First-principles data

Compound	System	Theory	Density of electronic states g(E) within roughly 0.4 eV on either side of the Fermi level [states/eV per atom]	Spin polarization P close to the Fermi level [%]	Total magnetic moment per cell [μB]	Largest single-site spin moment (m_max) [μB]
AlB2-type chromium diboride	antimony incorporated on the chromium sublattice, 1 of 8 replaced	DFT-PBEsol	0.644	29.38	8.769	1.454